Within evGW0@PBEsol, SnSr$_{4}$Te$_{5}$ in I4/mmm, No. 139 is found to have a calculated direct gap E$_{g}$,dir of 1.279 eV.